r2SCAN meta-GGA gives the (11-20) surface of Ta6Ni7Sn7 in R3 (no spin) a specific surface energy of 1.9 J/m^2.
r2SCAN meta-GGA predicts that the (130) face of HfFe in Cmcm, no. 63 has a specific surface energy of 1.9 J/m^2.
r2SCAN+rVV10 predicts that the (001) face of ZrNbFe2Ru2Sn2 in P-4m2, no. 115 has a specific surface energy of 2.2 J/m^2.
r2SCAN+rVV10 gives the (201) surface of orthorhombic BiSbSe3 in Pnma a specific surface energy of 0.3 J/m^2.
r2SCAN meta-GGA gives the (02-21) face of Ta2Mn3Co in R-3m, no. 166 a specific surface energy of 2.6 J/m^2.
r2SCAN+rVV10 predicts that the (001) face of arsenopyrite-type RuSbS has a specific surface energy of 1.4 J/m^2.
r2SCAN meta-GGA predicts that the (010) surface of YBO3 in Pnma (remark: may be polar) has a specific surface energy of 2.0 J/m^2.
r2SCAN+rVV10 gives the (100) face of BaSe2S in Cmm2, no. 35 a specific surface energy of 0.6 J/m^2.
r2SCAN meta-GGA predicts that the (010) surface of Ba2Sr2MnFeTaWO12 in Cc has a specific surface energy of 1.4 J/m^2.
r2SCAN meta-GGA gives the (131) surface of Ta3CoB3 in Cmcm a specific surface energy of 3.5 J/m^2.
r2SCAN meta-GGA predicts that the (111) face of germanium dioxide in Pa-3, no. 205 has a specific surface energy of 1.0 J/m^2.
r2SCAN meta-GGA gives the (331) face of half-Heusler MgNiSb (no spin) a specific surface energy of 1.1 J/m^2.
r2SCAN+U predicts that the (112) surface of CuNiGeO4 in Imma has a specific surface energy of 1.4 J/m^2.
DFT (PBEsol) predicts that the (011) face of Co2Rh in Pnma, no. 62 has a specific surface energy of 2.8 J/m^2.
r2SCAN meta-GGA gives the (001) surface of Cs3MgInSn3 in Pnma a specific surface energy of 0.2 J/m^2.
r2SCAN+U gives the (101) face of manganese orthosilicate in I-42d, no. 122 a specific surface energy of 1.1 J/m^2.
DFT (PBEsol) gives the (001) face of V4AlC4 in I4/m, no. 87 a specific surface energy of 1.8 J/m^2.
r2SCAN meta-GGA gives the (11-20) face of Cu4Ti3O8 in R-3m, no. 166 (remark: may be polar) a specific surface energy of 0.9 J/m^2.
r2SCAN meta-GGA gives the (112) face of V5O6 in P-1, no. 2 a specific surface energy of 1.3 J/m^2.
r2SCAN+rVV10 gives the (001) surface of Nb2O2BrF5 in P-1 a specific surface energy of 0.1 J/m^2.
r2SCAN meta-GGA gives the (20-1) face of Na2RuTaO6 in P2_1/c, no. 14 a specific surface energy of 1.1 J/m^2.
r2SCAN meta-GGA gives the (20-1) face of LiInAlSi2N5 in P2_1, no. 4 a specific surface energy of 2.0 J/m^2.
r2SCAN meta-GGA gives the (132) face of Fe6GaAl5 in Cmmm, no. 65 a specific surface energy of 1.6 J/m^2.
r2SCAN meta-GGA predicts that the (101) face of TlZr2O2 in I4/mmm, no. 139 has a specific surface energy of 1.2 J/m^2.